We ran HSE06 on a (001) slab of Au2Cu3Al2 (~13 Å thick, indexed on the ordered crystal's axes, outermost Al replaced by Ga) and found that its electronic density of states near the Fermi level (within about 0.2 eV) is 0.310 states/eV per atom.
When the (11-20) surface of LaYZn2In2 (P-3m1) (9.3 Å film) is calculated with vdW-DF3-opt2, the electronic density of states near the Fermi level (within about 0.2 eV) is 0.800 states/eV per atom.
We ran r2SCAN on the (010) BaPtZn3 surface (#36) (film 6.0 angstroms in thickness) and found that its electronic density of states near the Fermi level (within about 0.2 eV) is 0.575 states/eV per atom.
We ran r²SCAN+SOC on the (10-10) Nb2ZnAl3 surface (#194) (film 13.3 angstroms in thickness) and found that its electronic density of states near the Fermi level (within about 0.2 eV) is 0.484 states/eV per atom.
When a 2D form of Mo2ReS5Te (#8) (1-layer) is calculated with MS-PBEl, the electronic density of states near the Fermi level (within about 0.2 eV) is 0.436 states/eV per atom.
When Sc5Sb4S (#139) is calculated with PBEsol, the electronic density of states near the Fermi level (within about 0.2 eV) is 0.275 states/eV per atom.
When the (110) Y4CuIn surface (#11) (film 8.3 angstroms in thickness) is calculated with HSE06, the electronic density of states near the Fermi level (within about 0.2 eV) is 0.696 states/eV per atom.
We ran r2SCAN on the (100) surface of Zr5Cu2Al (I4/mmm) (10.7 Å film) and found that its electronic density of states near the Fermi level (within about 0.2 eV) is 0.992 states/eV per atom.
When the (10-10) Ca3RhGa3Ge2 surface (#189) (film 11.9 angstroms in thickness) is calculated with PBEsol, the electronic density of states near the Fermi level (within about 0.2 eV) is 0.614 states/eV per atom.
We ran HSE06 on Pd4Cu3Al2 (#164) and found that its electronic density of states near the Fermi level (within about 0.2 eV) is 0.155 states/eV per atom.
When the (100) Ta2AuAl surface (#139) (film 9.7 angstroms in thickness) is calculated with r2SCAN, the electronic density of states near the Fermi level (within about 0.2 eV) is 0.651 states/eV per atom.
We ran BEEF-vdW on the (110) La2AuGe surface (#123) (film 10.3 angstroms in thickness) (remark: doubtful) and found that its electronic density of states near the Fermi level (within about 0.2 eV) is 0.787 states/eV per atom.
We ran HSE06 on a (100) film of RuCuAl4 (about 12 Å thick, with Ni for the outermost Al) and found that its electronic density of states near the Fermi level (within about 0.2 eV) is 0.352 states/eV per atom.
We ran HSEsol on a (110) film of PdNi4 (about 8 Å thick ({210} on the underlying cubic axes)) and found that its electronic density of states near the Fermi level (within about 0.2 eV) is 0.254 states/eV per atom, its electron spin polarization in an energy window around E_F is -15.68 % and its largest local magnetic moment (spin contribution) is 1.071 μB.
When NbIr8 (I4/mmm) is calculated with HISS, the electronic density of states near the Fermi level (within about 0.2 eV) is 0.569 states/eV per atom.
We ran PBEsol on BaCa2Mg (#123) and found that its electronic density of states near the Fermi level (within about 0.2 eV) is 1.371 states/eV per atom, its average v_F is 2.533 10⁵ m/s, its Hill-averaged shear modulus G_H is 9.70 GPa, its Hill Young's modulus E_H is 24.25 GPa, its c11 is 27.64 GPa and its c12 is 4.67 GPa.
When the (001) surface of PdNi4Cu4 (I4/mmm) (5.3 Å film) is calculated with r2SCAN, the electronic density of states near the Fermi level (within about 0.2 eV) is 0.880 states/eV per atom, the electron spin polarization in an energy window around E_F is -62.79 % and the largest local magnetic moment (spin contribution) is 0.790 μB.
When a (11-20) slab of TaCo2NiSi5 (~8 Å thick, indexed on the ordered crystal's axes, outermost Co replaced by Ru) is calculated with r2SCAN, the electronic density of states near the Fermi level (within about 0.2 eV) is 0.457 states/eV per atom.
When FeCoTe4 (#10) is calculated with rVV10, the electronic density of states near the Fermi level (within about 0.2 eV) is 0.813 states/eV per atom, the electron spin polarization in an energy window around E_F is -38.47 %, the Hill-averaged shear modulus G_H is 21.11 GPa, the Hill Young's modulus E_H is 54.74 GPa, the largest local magnetic moment (spin contribution) is 1.507 μB and the Poisson's ratio (Voigt–Reuss–Hill average) is 0.297.
When the (110) Mg8La surface (#139) (film 20.3 angstroms in thickness) is calculated with optB88-vdW, the electronic density of states near the Fermi level (within about 0.2 eV) is 0.490 states/eV per atom.
We ran PBEsol on the (101) surface of Mg4HfAg5 (P4/mmm) (12.5 Å film) and found that its electronic density of states near the Fermi level (within about 0.2 eV) is 0.493 states/eV per atom.
When CaLaPd2As2 (#164) is calculated with PBEsol, the electronic density of states near the Fermi level (within about 0.2 eV) is 0.322 states/eV per atom.
We ran r2SCAN on Ag5Al (#65) and found that its electronic density of states near the Fermi level (within about 0.2 eV) is 0.283 states/eV per atom.
When Mn3Ni (I4/mmm) is calculated with OFR2 (remark: doubtful), the electronic density of states near the Fermi level (within about 0.2 eV) is 1.086 states/eV per atom, the average v_F is 2.799 10⁵ m/s, the electron spin polarization in an energy window around E_F is 21.20 % and the largest local magnetic moment (spin contribution) is 2.086 μB.
We ran HSE06 on a 2D form of TaMoS2Te2 (#6) (number of layers: 2) and found that its electronic density of states near the Fermi level (within about 0.2 eV) is 0.384 states/eV per atom.
When the (110) Ir2Sn3 surface (#15) (film 10.3 angstroms in thickness) is calculated with HSE12, the electronic density of states near the Fermi level (within about 0.2 eV) is 0.332 states/eV per atom.
When the (100) surface of NbCoGe (Pnma) (9.4 Å film) is calculated with HSE03, the electronic density of states near the Fermi level (within about 0.2 eV) is 0.252 states/eV per atom.
When the (001) surface of TaRh (P2/m) (11.3 Å film) is calculated with r2SCAN, the electronic density of states near the Fermi level (within about 0.2 eV) is 0.675 states/eV per atom.
We ran HSE06 on the (110) surface of Ca2PtAu (P4/mmm) (9.9 Å film) (remark: doubtful) and found that its electronic density of states near the Fermi level (within about 0.2 eV) is 0.378 states/eV per atom.
We ran HISS on the (10-11) surface of Rh3Al4 (R-3m) (10.7 Å film) and found that its electronic density of states near the Fermi level (within about 0.2 eV) is 0.356 states/eV per atom.
We ran r²SCAN+rVV10 on the (10-10) Ti6Pb2O surface (#164) (film 15.4 angstroms in thickness) and found that its electronic density of states near the Fermi level (within about 0.2 eV) is 0.977 states/eV per atom.
When a (001) film of SrPd4Bi2 (about 11 Å thick (on the ordered crystal's own axes), with As for the outermost Bi) is calculated with PBEsol, the electronic density of states near the Fermi level (within about 0.2 eV) is 0.617 states/eV per atom.